Simulation summary

hybrid DFT (HSE06) run on C on Si's site near the interface of nitrided SiO2 on the polar faces of 4H-SiC, 3.9 Å into the 4H-SiC from interface 2, the C face, (000-1), of 4H-SiC against nitrided SiO2, at a site bonded to 4 C (remark: one site in one model; one charge is only metastable; this method missed its lab check) finished: (0/-1) charge transition level above the a-SiO₂ VBM = 6.02 eV, separation between the amorphous SiO₂ conduction-band edge and the 0/-1 trap level, EC − Et = 1.45 eV, ε(0/-2) − E_VBM, 4H-SiC = 3.36 eV, E_CBM − ε(0/-2) in 4H-SiC = -0.23 eV, (0/-2) charge transition level above the a-SiO₂ VBM = 5.68 eV, separation between the amorphous SiO₂ conduction-band edge and the 0/-2 trap level, EC − Et = 1.79 eV
hybrid DFT (HSE06) run on N_O near the interface of the SiO₂-capped polar faces of GaN, 1.2 Å into the amorphous SiO2 from interface 2, the N face, (000-1), of GaN against SiO2, at a site bonded to 2 Si (remark: one site in one model; includes a wider rearrangement of the stack; not converged with the cell's size; this method missed its lab check) finished: (+1/-1) charge transition level above the a-SiO₂ VBM = 3.24 eV, separation between the amorphous SiO₂ conduction-band edge and the +1/-1 trap level, EC − Et = 4.24 eV
hybrid DFT (HSE06) run on O interstitial at SiO₂/polar Al₀.₂₅Ga₀.₇₅N interfaces, 5.1 Å into the Al0.25Ga0.75N from interface 2, the N face, (000-1), of Al0.25Ga0.75N against SiO2, bonded to 2 Al + 2 Ga at charge +2, bonded to 3 Al at charge -2 (remark: one site in one model; includes a wider rearrangement of the stack; the defect moves or rebonds away from this site; this method missed its lab check) finished: (+1/0) charge transition level above the a-SiO₂ VBM = 2.55 eV, separation between the amorphous SiO₂ conduction-band edge and the +1/0 trap level, EC − Et = 4.92 eV